First-principles data

formula	symmetry	system	functional	remark	result
gas-phase dissociation AlMe2(OCH2CF3)⁺ (rearranged) → AlMe2⁺ + OCH2CF3	-	-	ωB97M-V//ωB97X-D3(BJ)	not checked against measurements	D(0 K) 2.38 eV
tricarbonyl(1,3-cyclohexadiene)ruthenium adsorbed on hydroxylated monoclinic HfO2(-111), with 2.3 terminal OH and 2.3 bridging OH per nm²	-	associative (non-dissociative) adsorption at 0.76 nm⁻²	r2SCAN+rVV10	not checked against measurements	E$_{ad}$ (negative values indicate attraction to the surface) -1.07 eV
aqueous oxidation of the Si-Si bond of SiH2(OH)-Si(SiH3)2GeH3 (a cluster model of SiGe) by peracetic acid	-	reactants plus 3 explicit H2O, etchant conc. 1 M, multistep oxidative route	ωB97M-V/SMD//B3LYP-D4	this method missed its lab check	gas-phase electronic contribution to the activation free energy at 25 °C 2.5 kJ/mol; implicit solvation term in ΔG‡ (25 °C) 5.8 kJ/mol; zero-point energy contribution to the Gibbs free energy of activation at 25 °C 8.5 kJ/mol; thermal enthalpy term ΔH‡_therm of the Gibbs energy of activation at 25 °C -4.7 kJ/mol; entropy term (-TΔS) of the free energy barrier at 25 °C 67.3 kJ/mol
Ba on Mo's site in free-standing monolayer 2H-MoS2	-	-	hybrid DFT (HSE06)	such values missed their lab check	(-/2-) level relative to the valence band maximum 2.27 eV; (-/2-) level's depth below the conduction band minimum -0.05 eV; (-1/-2) charge transition level relative to the vacuum level -4.11 eV
clean Cu(111) + 13.7 H/nm²	-	recoil ejection of Cu from the surface, kick along the outward normal to the Cu atom, which has 9 Cu-Cu and 3 Cu-H bonds to the surface and lies 0.79 Å below the highest atom, 0.66 nm² cell at 0 K, one trajectory after a recoil of 5.653 eV	r2SCAN molecular dynamics	-	atomic-sphere-projected spin magnetic moment of the copper at 130.55 fs into the trajectory 0.24 Bohr magnetons; atomic-sphere-projected spin magnetic moment of the copper at 174.55 fs into the trajectory 0.30 Bohr magnetons
Mo–Xe pair (neutral atoms, isolated)	-	lowest electronic state found, positive when Xe carries the partial positive charge	scalar-relativistic r2SCAN	-	electric dipole moment at an internuclear distance of 0.8 Å 2.77 D; electric dipole moment at an internuclear distance of 0.9 Å 3.12 D; electric dipole moment at an internuclear distance of 1 Å 2.99 D; electric dipole moment at an internuclear distance of 1.1 Å 2.42 D; electric dipole moment at an internuclear distance of 1.2 Å 1.55 D; electric dipole moment at an internuclear distance of 1.3 Å 0.73 D
clean monoclinic ZrO$_{2}$($\bar{1}$11) surface	-	surface Zr atom (bonded to 6 O, and to Cl of the adsorbate; 0.9 Å below the adsorbate-free surface's top heavy atom) beside the adsorbed product of the step MoO2Cl2 → MoO2Cl* + Cl*, areal coverage of 0.75 per square nanometer	r2SCAN ΔSCF on r2SCAN+rVV10 geometries	its lab check passed, but had no case like this; its calibration, in a metal, may not carry over; the product may have lower forms; less sure for a transition metal in a compound	Zr 3d5/2 XPS peak position on a binding-energy scale zeroed at the adsorbate-free surface's vacuum level and calibrated with one measured line 187.12 eV
gas-phase ion-pair formation e⁻ + AlMe2(OiPr) → AlMe2⁺ + OiPr⁻ + e⁻	-	-	B2GP-PLYP-D3(BJ)//ωB97X-D3(BJ)	not checked against measurements	0 K thermochemical threshold energy 9.44 eV
Si-site vacancy at the Si-terminated surface of the MnP-type IrSi(011) slab	-	ideal surface with the energetically preferred termination	RPBE + transition-state theory with r2SCAN vibrations	the same calculation in r2SCAN missed its lab check on pure metals' adatoms; the perfect crystal would probably distort at 0 K; the crystal distorts easily, so it may depend on the cell; may not be converged with the cell's size	log₁₀ δD (surface mass transport, cm³/s, 100 °C, across [100], stoichiometric) -41.7; log₁₀ δD (surface mass transport, cm³/s, 300 °C, across [100], stoichiometric) -30.5; log₁₀ δD (surface mass transport, cm³/s, 400 °C, across [100], stoichiometric) -27.4
reaction Ta(N(CH3)2)4(NH)* → Ta(N(CH3)2)4N* + H* on N-terminated ε-TaN(10-11)	-	-	rev-vdW-DF2	-	breaking N-H bond distance at the TS 1.41 Å; magnitude of the imaginary vibrational wavenumber at the saddle point, slab kept rigid 1399 cm^-1; Bader charge on the adsorbate in the transition state (net) -1.14 e; ZPE correction to E$_{a}$,fwd -0.15 eV
the reaction cyclo[CCH2CH2CH(O)CHCH2CH2CH]* → cyclo[CCH(O)CH2CH2CCHCH2CH2]* + H* on Rh(111)	-	-	rev-vdW-DF2	this method missed its lab check	forward activation barrier from the adsorbed reactant 0.18 eV
Al substituting for Ni at the Σ5 (310)[001] symmetric tilt grain boundary in fluorite NiSi$_{2}$	-	one solute per 0.92 nm² of boundary area	RPBE	not checked against measurements; the fracture surfaces are metastable; the cut leaves faces that lie above the crystal's plain ones	ΔW$_{sep}$ per solute atom (Rice-Wang), solute at the most stable site of either fracture surface, negative for embrittlement -0.67 eV
Ne–Nb pair (neutral atoms, isolated)	-	b = 0 trajectory on the lowest electronic state found, as a function of relative translational energy	scalar-relativistic CCSD(T)	not checked against measurements	minimum internuclear distance at a collision energy of 1 eV 1.960 Å; minimum internuclear distance at a collision energy of 3 eV 1.729 Å; minimum internuclear distance at a collision energy of 10 eV 1.459 Å; minimum internuclear distance at a collision energy of 30 eV 1.198 Å; minimum internuclear distance at a collision energy of 100 eV 0.903 Å; minimum internuclear distance at a collision energy of 300 eV 0.679 Å
elementary step AlClI* → AlI* + Cl* at the Al/Rh-terminated (110) surface of RhAl	-	-	RPBE//rev-vdW-DF2	this method puts whole depositions too far uphill; a pose with a barely broken bond is lower	reaction energy relative to isolated adsorbed species, without coadsorbate interactions 0.17 eV
gaseous ZrCl3(NHEt)	-	-	PBE0-D3(BJ)	-	shortest Zr-Cl distance, centre to ligand 2.337 Å; d$_{max}$(Zr-Cl), center to ligand 2.350 Å; Zr-L bond length (L bound through N) 1.974 Å; intrinsic atomic orbital (IAO) charge of the central Zr atom 1.32 e; QTAIM charge on the central Zr 2.38 e
otherwise H-covered 4H-SiC(0001) with bilayer steps	-	reaction CH3* + H* → CH2* + H2(g) (elimination from an adsorbed fragment; the group's H leaves with the other site's H, and its C atom bonds to that site) at an atom of a step's edge and a top atom bonded to it (C-CH3 and Si-H), 2.62 nm² cell	transition-state theory on HSE06-D3(BJ)//r2SCAN+rVV10	not checked against measurements	log10 of k in 1/s for the activated step at a temperature of 1100 °C 0.6; log10 of k in 1/s for the activated step at a temperature of 1350 °C 2.5; log10 of k in 1/s for the activated step at a temperature of 1600 °C 4.0
w-AlN	-	Sc–H complex (Sc$_\text{Al}$–H$_\text{i}$), charge +1, Cs symmetry, local vibrational mode: the 3rd highest of 3, a bend or wag of H across its bond to N	DFT (r2SCAN)	-	proportion of the vibrational mode's kinetic energy localised on the hydrogen of the defect 0.83; vibration angle of the defect's H atom with respect to the c-axis 86 deg
MoF$_{4}$⁻(g) → MoF$_{3}$⁻(g) + F(g)	-	-	ωB97M-V//ωB97X-D3(BJ)	not checked against measurements; a ground state's spin is unsure	D(0 K) 5.74 eV
aqueous cleavage of the Si-H bond of Si(SiH3)(NH2)(OH)-H (a cluster model of silicon with nitrogen) by F⁻	-	associative pathway, 3 additional explicit waters, etchant concentration 1 mol/L	LC-ωPBE-D3(BJ)/SMD//B3LYP-D4	this method missed its lab check	Gibbs energy of activation at 25 °C taken as the largest increase from the reactants or any preceding minimum 74.7 kJ/mol; per-bond log10 TST rate (rate in s⁻¹) for 1 M etchant at T = 25 °C -0.3
hydrolysis of the Si–N linkage of the Si(NH$_{2}$)$_{2}$-NH moiety in a ring-shaped silicon nitride model cluster, Si(NH$_{2}$)$_{2}$NH(SiH$_{2}$NH)$_{2}$, in water with H$_{3}$O⁺ acting as the acid	-	3 additional explicit waters, etchant concentration 1 mol/L, associative mechanism, alternative to the lowest-energy path located	ωB97M-V/C-PCM//B3LYP-D4	this method missed its lab check; ωB97M-V's Si-N barriers are far below those from measured etch rates	Gibbs energy of activation at 25 °C taken as the largest increase from the reactants or any preceding minimum 39.6 kJ/mol
a-Si$_{3}$N$_{4}$ surface bearing 4.3 NH$_{2}$ groups and 4.3 NH groups per nm²	-	HfCl4 adsorbed on a full inhibitor layer of CF3COOH (bound by CF3COOH + NH2* → C2O2F3* + NH3; 3.4 per nm²), less one molecule per cell,, A = 1.16 nm² per cell	transition-state theory on rev-vdW-DF2//r2SCAN+rVV10	not checked against measurements; one patch of a glass that a learned potential made; the slab has a lower form; with estimated vibrations	Arrhenius E$_{des}$ for intact molecular desorption at 250 °C 0.81 eV; log10 k$_{des}$ (k$_{des}$ in s⁻¹) for desorption of the intact molecule at 150 °C 8.6; log10 k$_{des}$ (k$_{des}$ in s⁻¹) for desorption of the intact molecule at 250 °C 10.5; log10 k$_{des}$ (k$_{des}$ in s⁻¹) for desorption of the intact molecule at 350 °C 11.7
W–C$_{6}$H$_{6}$ bond cleavage in gas-phase W(C$_{6}$H$_{6}$)	-	-	B2GP-PLYP-D3(BJ)//ωB97X-D3(BJ)	not checked against measurements; a ground state's spin is unsure	bond dissociation energy (BDE) at 0 K 2.48 eV
Pd$_{3}$As	I$\bar{4}$, no. 82	r2SCAN-relaxed structure	LAK	-	v$_{F}$ (Fermi-surface average) 3.67 ×10⁵ m/s
gas-phase dissociative electron attachment e⁻ + Ta(NtBu)Br2 → Ta(NtBu)Br⁻ + Br	-	-	PBE0-D3(BJ)//ωB97X-D3(BJ)	not checked against measurements; includes a large, rough spin-orbit shift	0 K thermochemical threshold energy 3.06 eV